Computed values

Calculations on gaseous [Ca(OEt)2]2 with PBE0-D3(BJ) yield a μ of 0.19 D, an E_HOMO of -6.36 eV, a calculated ΔE_HOMO-LUMO of 5.29 eV, a zero-point vibrational energy of 729.9 kJ/mol, a S°_298 of 669 J/(mol K) and a harmonic ν̃ of the most intense IR band of 1215 cm-1.

Calculations on the reaction Ti(N(CH3)2)4(g) + 3/2 [AlCl3]2(g) + 5/2 H2(g) → Al3Ti(s) + 4 CH3NCH2(g) + 9 HCl(g) with ωB97M-V with measured sublimation enthalpies and rev-vdW-DF2's formation energy of the solid (remark: this method missed its lab check) yield a reaction enthalpy at 298 K of 15.24 eV.

Calculations on the gas-phase ion-pair dissociation e⁻ + H2CN → HCN⁺ + H⁻ + e⁻ (parent molecule: methaniminyl radical) with ωB97M-V//ωB97X-D3(BJ) (remark: not checked against measurements) yield a thermochemical threshold at 0 K of 13.76 eV.

Calculations on In-site-doped InGaZnO4 (R3m, Si/(Si + In) = 6.25 at.%, N_Si = 7.7×10²⁰ cm⁻³) (crystal with Ga and Zn in separate layers, periodic array of neutral dopants, at the undoped r2SCAN lattice, no spin-orbit coupling) with TASK on r2SCAN geometries (remark: not checked against measurements) yield a Fermi energy measured from the bottom of the conduction band for rigid filling of the undoped host bands with as many electrons of 0.918 eV and a Fermi-level DOS of the undoped crystal in the rigid-band approximation (RBA) at the same electron density n of 1.5e+21 per eV per cm³.

Calculations on B substituting for Si at the metastable form of the coincidence interface of C54 TiSi2(001) with N-terminated wurtzite AlN(000-1) (one solute atom per 0.79 nm², matched at 4:9 surface cells, rotated by 0.1°, AlN strained by 2.5% and 1.9%, with a the shortest axis and c the longest) with GGA-PBEsol (remark: the same calculation in r2SCAN missed its lab check; an idealized interface, with no sites tried inside the AlN; the clean interface may be only metastable; the conductor would break within itself first; includes a transfer of charge that parted faces wouldn't have) yield a change in Griffith work of interfacial separation per solute atom (Rice-Wang, negative if embrittling), solute on the AlN fracture surface of -3.41 eV.

With binary-encounter-Bethe (BEB) theory on Hartree-Fock orbitals with an ωB97M-V threshold, we obtain for gaseous RuCpMe (name: (cyclopentadienyl)(methyl)ruthenium) (remark: not checked against measurements; Hartree-Fock's electronic state may differ from DFT's) a maximum total electron-impact ionization cross section of 20.0 Å² and a position of the maximum in the electron ionisation cross-section of 73 eV.

Calculations on NH2⁻ formation via Re atom loss upon electron attachment to gas-phase Re(NH2) with ωB97M-V//ωB97X-D3(BJ) (remark: not checked against measurements) yield a thermochemical threshold at 0 K of 1.97 eV.

Calculations on WO2I(a) → WOI(a) + O(a) on the W(110) facet with rev-vdW-DF2 (remark: this method missed its lab check; the saddle has no imaginary mode on a rigid slab) yield an activation energy from the adsorbed reactant of 0.37 eV.

With r²SCAN, we obtain for wurtzite GaN doped with 16.7% Er on the cation sites (stress-free, one quasi-random Ga40Er8N48 cell, single domain) (remark: not checked against measurements) an elastic stiffness coefficient c11 (Voigt notation) of 291 GPa, an elastic stiffness coefficient c12 (Voigt notation) of 130 GPa, an elastic stiffness coefficient c13 (Voigt notation) of 111 GPa, an elastic stiffness coefficient c33 (Voigt notation) of 287 GPa and an elastic stiffness coefficient c44 (Voigt notation) of 79 GPa.

With rev-vdW-DF2//r2SCAN+rVV10, we obtain for the reaction Hf* + 4 F* + 2 SiH4(g) → Hf vacancy + HfH2F2(g) + 2 SiH3F(g) at a top Hf atom (originally bonded to already come out onto the surface, 6.3 Å from its site, and has 6 F) on F-covered monoclinic HfO2(-111), 18.3 F atoms/nm² (in a rebuilt form of the surface, 1.31 nm² cell) (remark: r2SCAN+rVV10 missed its lab check on which materials etch; the surface has many rebuilt forms, and lower ones may exist; the surface is metastable, as it has a lower form) a total reaction energy per atom removed of 4.42 eV.

With LAK on r2SCAN geometries, we obtain for a Ga atom (bonded to 5 O at 1.86 to 2.02 Å) in amorphous In-Ga-Zn-O (In:Ga:Zn = 1:3:2) (defect-free, quenched sample 3) (remark: such values missed their lab check; a learned potential made the glass) a ⁷¹Ga C_Q of 23.2 MHz.

With r2SCAN-D4//PBE0-D3(BJ), we obtain for the gas-phase reaction Al(iPr-amd)(CH3)2 → Al(CH3CH(CH3)NC(CH2)NCH(CH3)CH3)(CH3) + CH4 (iPr-amd: N,N'-diisopropylacetamidinate) (remark: the same calculation in ωB97M-V missed its lab check on main-group barriers) an activation enthalpy at 298 K (one step) of 236.5 kJ/mol.

Calculations on the Ti–vacancy complex (TiIn–VIn) in bixbyite In2O3 (charge -1, spin 1/2, on the In site with 6 O at a mean 2.18 Å and the In site with 6 O at a mean 2.19 Å, about C1 symmetry, nucleus: In with 6 O at 2.16 to 2.20 Å, 2.2 Å from the atom with the most spin) with r2SCAN on HSE06 geometries (remark: this charge is never the stable one) yield a ¹¹⁵In nuclear quadrupole coupling constant of 159 MHz and a N↑ − N↓ in the atom's Voronoi cell of -0.006 electrons.

Calculations on tricarbonyl(2,3-dimethylbutadiene)ruthenium adsorbed on a full inhibitor layer of acetic acid (bound by AcOH → C2H3O2* + ½ H2; 7.6 per nm²) on clean ruthenium (0001) surface (1.57 nm² cell) with r2SCAN+rVV10 yield a min. d(H···H) between adsorbate and inhibitor of 2.25 Å, a z(Ru, precursor) − z(top heavy atom, undisturbed layer) of 4.2 Å and a Bader charge of the adsorbate of -0.01 e.

With PBE0-D3(BJ)/SMD//B3LYP-D4, we obtain for the solution-phase reaction H2O + GeH(OH)3 → H2 + Ge(OH)4 (solvent: water) (undissociated molecules at 1 mol/L in pure water, no explicit solvent) (remark: checked against only a few measurements) a Gibbs free energy of reaction at 25 °C of -10.3 kJ/mol.

Calculations on an isolated pair of neutral Cd atoms (lowest electronic state found, spin-unrestricted) with scalar-relativistic r2SCAN yield a net unpaired electron count at an internuclear distance of 0.35 Å of 4, a net unpaired electron count at an internuclear distance of 0.4 Å of 2, a net unpaired electron count at an internuclear distance of 0.45 Å of 0.00, a net unpaired electron count at an internuclear distance of 0.5 Å of 6, a net unpaired electron count at an internuclear distance of 0.7 Å of 2 and a net unpaired electron count at an internuclear distance of 0.8 Å of 2.